First-principles data

Within MS-PBEl, ZrPt2Se6 in P-31m (remark: doubtful) is found to have a direction-averaged hole mass mh (harmonic mean) of 0.604 m_0.
Mg2CdO3 in P2/m was studied in r2SCAN-L, where its V/N equals 10.8 Å³ per atom.
Within rigid-ion Morse (force field), B8 barium oxide (external pressure of 8 GPa) is found to have a V/N of 18.7 Å³ per atom.
CrFe5Zn2 in I4/mmm was studied in v2-sregTM (remark: doubtful), where its magnetization M equals 0.64 Bohr magnetons per atom.